First-principles data

ZrSn<sub>2</sub> in Cmcm, no. 63; r²SCAN; V/N 23.1 A^3/atom
PtSeO<sub>5</sub> in P3, no. 143; r2SCAN+rVV10; V/N 13.2 A^3/atom
Mg2Ta7V2Be32C26 in P4/mmm; r²SCAN; V/N 8.1 A^3/atom
NbSeO<sub>4</sub> in Pnma, no. 62; HSE06+D3; V/N 13.9 A^3/atom
Sr<sub>3</sub>Sc<sub>3</sub>Sb<sub>4</sub> in C2/m, no. 12; r²SCAN; V/N 31.1 A^3/atom
Zn<sub>2</sub>ZrO<sub>4</sub> in Pc, no. 7; r2SCAN+rVV10; V/N 11.5 A^3/atom
Ga<sub>2</sub>RuO<sub>6</sub> in Pbcn, no. 60; HSE; V/N 10.0 A^3/atom
SrV4O10 in P-1; r2SCAN+U; V/N 12.8 A^3/atom